Calculated properties

According to SevenNet-0 (machine-learned potential), FeCo5Al6 (space group Cmmm) has a bulk modulus K of 194 GPa. According to PBEsol, Li₂Mg₂BiAs (space group P4̄m2) has a bulk modulus K of 41 GPa.